First-principles data

surface reaction CH2CNHCH_ads → CH2CNHC_ads + H_ads on single-crystal Ru(0001); harmonic transition-state theory on RPBE//rev-vdW-DF2; log10 of the forward rate constant in s⁻¹ at 200 °C: 8.5; log10 of the forward rate constant in s⁻¹ at 300 °C: 9.3; log10 of the forward rate constant in s⁻¹ at 400 °C: 9.9; base-10 logarithm of the per-site reverse rate constant in s⁻¹ at 300 °C and unit coverages: 6.8
reaction cyclo[C(CCH)CHCHCHCHCH]* → cyclo[C(CCH)CCHCHCHCH]* + H* on Mo(110) precovered with 10.7 O per nm², periodic surface cell of 1.12 square nanometres; harmonic transition-state theory on RPBE//rev-vdW-DF2 (remark: the layer rearranges into a higher form than its reference, and a lower one may exist; the layer has a lower arrangement that the search missed); log10 of the forward rate constant in s⁻¹ at 200 °C: 0.6; log10 of the forward rate constant in s⁻¹ at 300 °C: 2.8; log10 of the forward rate constant in s⁻¹ at 400 °C: 4.3